{"compound": "Rb3SiS3", "space_group": "C2/m", "method": "HSE06 hybrid DFT", "ΔE_f [eV/atom]": -1.23}
{"compound": "Pb7SeBr12", "space_group": "R-3", "method": "r2SCAN+rVV10", "ΔE_f [eV/atom]": -0.96}
{"compound": "Mo3Zn2N", "space_group": "P4_132", "method": "r2SCAN meta-GGA", "ΔE_f [eV/atom]": -0.20}
{"compound": "TaMnSi", "space_group": "P-62m", "method": "r2SCAN meta-GGA", "ΔE_f [eV/atom]": -0.56}
{"compound": "Y3AlS6", "space_group": "Pnnm", "method": "r2SCAN meta-GGA", "ΔE_f [eV/atom]": -2.11}
{"compound": "MgZn2S3", "space_group": "Cmc2_1", "method": "HSEsol", "ΔE_f [eV/atom]": -1.17}
{"compound": "Na2ZnRhO4", "space_group": "P2/m", "method": "r2SCAN meta-GGA", "ΔE_f [eV/atom]": -1.45}
{"compound": "HfFeCo4", "space_group": "F-43m", "method": "r2SCAN meta-GGA", "ΔE_f [eV/atom]": -0.17}
{"compound": "ordered Sn0.25Ge0.75O2", "space_group": "Immm", "method": "r2SCANh", "ΔE_f [eV/atom]": -1.80}
{"compound": "BaPd3Sn", "space_group": "Imma", "method": "r2SCAN meta-GGA", "ΔE_f [eV/atom]": -0.63}
{"compound": "HoY7O12", "space_group": "I212121", "method": "r2SCAN meta-GGA", "ΔE_f [eV/atom]": -3.88}
{"compound": "Nd2Mg", "space_group": "Cmcm", "method": "r2SCAN meta-GGA", "ΔE_f [eV/atom]": -0.08}
{"compound": "Ba3Ge2Sb4", "space_group": "P2_1/c", "method": "r2SCAN+rVV10", "ΔE_f [eV/atom]": -0.80}
{"compound": "AgCuHgSiTe4", "space_group": "I-4", "method": "r2SCAN meta-GGA", "ΔE_f [eV/atom]": -0.14}
{"compound": "GaSiO3", "space_group": "P-31m", "method": "r2SCAN meta-GGA", "ΔE_f [eV/atom]": -2.27}
{"compound": "Mg2BiN", "space_group": "R-3m", "method": "HSE06 hybrid DFT", "ΔE_f [eV/atom]": -0.55}
{"compound": "Li2TiTeO6", "space_group": "Pnn2", "method": "HSE06 hybrid DFT", "ΔE_f [eV/atom]": -2.06}
{"compound": "LuCu6In6", "space_group": "Immm", "method": "r2SCAN meta-GGA", "ΔE_f [eV/atom]": -0.16}
{"compound": "strontium pyroniobate", "space_group": "P-1", "method": "r2SCAN meta-GGA", "ΔE_f [eV/atom]": -3.13}
{"compound": "ordered Bi2Se1.5S1.5", "space_group": "Pmc2_1", "method": "r2SCAN+rVV10", "ΔE_f [eV/atom]": -0.43}
{"compound": "SrCaLaBiO6", "space_group": "P2_1", "method": "HSE06 hybrid DFT", "ΔE_f [eV/atom]": -2.45}
{"compound": "Y2MnCo2", "space_group": "Immm", "method": "r2SCAN meta-GGA", "ΔE_f [eV/atom]": -0.08}
{"compound": "Sc2GeTe", "space_group": "P63/mmc", "system": "no spin", "method": "r2SCAN+rVV10", "ΔE_f [eV/atom]": -1.22}
{"compound": "Y2Cu2Cd", "space_group": "Cmmm", "method": "r2SCAN meta-GGA", "ΔE_f [eV/atom]": -0.33}
{"compound": "Nb2CuAl3", "space_group": "R-3m", "method": "r2SCAN meta-GGA", "ΔE_f [eV/atom]": -0.49}
{"compound": "La2InTe", "space_group": "Cmcm", "method": "r2SCAN+rVV10", "ΔE_f [eV/atom]": -1.25}
{"compound": "AlB2-type tantalum diboride", "method": "DFT (PBEsol)", "ΔE_f [eV/atom]": -0.72, "experimental value": "formation enthalpy -52 kcal/mol (hexagonal)"}
{"compound": "Ga2GeSe", "space_group": "I-42d", "method": "HSEsol", "ΔE_f [eV/atom]": -0.34}
{"compound": "Nb2CAs MAX phase", "method": "r2SCAN+rVV10", "ΔE_f [eV/atom]": -0.78}
{"compound": "silicon disulfide", "space_group": "P2_1/c", "method": "r2SCAN+rVV10", "ΔE_f [eV/atom]": -0.75, "experimental value": "SiS2 (Ibam): formation enthalpy -250.6 kJ/mol, or -0.8658 eV/atom (298 K)"}
{"compound": "Zn4B6O13", "space_group": "I-43m", "method": "r2SCAN meta-GGA", "ΔE_f [eV/atom]": -2.29}
{"compound": "Hf2AuAl3", "space_group": "R-3m", "method": "r2SCAN meta-GGA", "ΔE_f [eV/atom]": -0.59}